Simulation summary

Crystal, Symmetry, System, Theory, Remark, Result
NbCo2Al, P4/mmm, -, DFT-PBEsol, -, lattice constant a 2.767 Å; lattice constant c 6.507 Å; density 7.927 g/cm³; mean distance to the nearest neighbour 2.497 Å
sinoite (disilicon dinitride oxide), -, uniaxial [010] strain of +2%, revPBE, -, computed smallest direct gap 5.222 eV
NiTaSi, No. 216, -, DFT-PBEsol, -, density 10.07 g/cm³; mean distance to the nearest neighbour 2.430 Å; lattice constant a 5.611 Å; mean distance from the Ta site to its 4 nearest neighbours 2.430 Å
ScAlN2, P-4m2, -1.6% biaxial strain in the (001) plane, PET-MAD-S 1.6+D3(BJ) (machine-learned potential), without LO-TO splitting, top optical phonon 711 cm⁻¹
beta-lithium aluminide, -, uniaxial [111] strain of +1.5%, DFT-PBEsol, -, "resistivity times mean free path, ρλ (along c) 25.25 10⁻¹⁶ Ω m²; energy relative to the unstrained cell 1.142 meV/atom; uniaxial stress, positive in tension 1.618 GPa"
Al4Ni3Co, No. 229, -, DFT-PBE, doubtful: it includes the strain energy of another functional's geometry, energy of mixing from NiAl and CoAl in the Pm-3m structure 13.63 meV/atom
Ti3ZrC4, No. 221, -, PET-OMAD-S (machine-learned potential), -, transverse speed of sound in a polycrystal 5.107 km/s; elastic Debye temperature 764.7 K
GaBaGeH, No. 156, -, DFT (LDA), -, volume 20.0 Å³ per atom